MACE-MPA-0 (machine-learned potential) predicts that Ta2Pb (I4/mmm, #139) (-2.4% equibiaxial strain in (110)) has an energy relative to the unstrained cell of 26.23 meV/atom and a mean in-plane stress, positive in tension of -9.825 GPa. DFT (r2SCAN) predicts that Fr2RbH3 (I4/mmm, #139) (-1% equibiaxial strain in (100)) has an energy relative to the unstrained cell of 0.458 meV/atom and a mean in-plane stress, positive in tension of -0.231 GPa. DFT (PBEsol) predicts that Cu2HgSiSeTe3 (Cm, #8) (uniaxial strain ∥ [100]: -3.6%, transverse dimensions constant) has an energy relative to the unstrained cell of 10.18 meV/atom and a uniaxial stress, positive in tension of -3.579 GPa. r²SCAN+SOC predicts that FrLuSe2 (R-3m, #166) (-0.8% equibiaxial strain in (10-10)) has an energy relative to the unstrained cell of 1.104 meV/atom and a mean in-plane stress, positive in tension of -0.699 GPa. LAK predicts that BaTeSe2 (P4mm, #99) (-2% equibiaxial strain in (001)) has an energy relative to the unstrained cell of 11.71 meV/atom and a mean in-plane stress, positive in tension of -2.903 GPa. DFT (r2SCAN) gives BaAg2Br8 (I422, #97) (ε_[110] = -1%, uniaxial) (remark: doubtful: it relaxed to a cell whose proportions differ from the given one's by over 8%) an energy relative to the unstrained cell of 0.236 meV/atom and a uniaxial stress, positive in tension of -0.232 GPa. SCAN+rVV10 predicts that CdHfN2 (R-3m, #166) (+1.6% equibiaxial strain in (0001)) has an energy relative to the unstrained cell of 8.384 meV/atom and a mean in-plane stress, positive in tension of 7.068 GPa. DFT (r2SCAN) gives Pb2MgSSe2 (Imm2, #44) (ε_[100] = +1.5%, uniaxial) an energy relative to the unstrained cell of 1.327 meV/atom and a uniaxial stress, positive in tension of 1.104 GPa. DFT-LDA gives α-bismuth(III) selenide (ε_[11-20] = +2.4%, uniaxial) an energy relative to the unstrained cell of 3.202 meV/atom and a uniaxial stress, positive in tension of 1.565 GPa. r²SCAN+SOC predicts that In2Al2P3Sb (R3m, #160) (-1% equibiaxial strain in (11-20)) has an energy relative to the unstrained cell of 2.229 meV/atom and a mean in-plane stress, positive in tension of -1.427 GPa. AM05 predicts that Mg2Ge2PBi3 (C2) (+4.5% shear strain between [001] and [010]) has an energy relative to the unstrained cell of 1.478 meV/atom and a shear stress of 0.445 GPa. DFT (r2SCAN) gives Sc2InGaO6 (P-3m1, #164) (ε_[0001] = -3%, uniaxial) an energy relative to the unstrained cell of 8.708 meV/atom and a uniaxial stress, positive in tension of -7.296 GPa. optB88-vdW predicts that BaCaAs2 (P-6m2) (-1% uniaxial strain along [1-100]) has an energy relative to the unstrained cell of 0.540 meV/atom and a uniaxial stress, positive in tension of -0.544 GPa. DFT-LDA predicts that Cs2P2SO5 (Imm2, #44) (+2% equibiaxial strain in (001)) has an energy relative to the unstrained cell of 2.282 meV/atom and a mean in-plane stress, positive in tension of 0.843 GPa. r²SCAN+SOC predicts that Cu3VS3Se (R3m) (+0.75% uniaxial strain along [11-20]) has an energy relative to the unstrained cell of 0.210 meV/atom and a uniaxial stress, positive in tension of 0.450 GPa. DFT-LDA gives Si7Ge9 (P3m1, #156) (uniaxial strain ∥ [0001]: +2.4%, transverse dimensions constant) an energy relative to the unstrained cell of 7.169 meV/atom and a uniaxial stress, positive in tension of 4.513 GPa.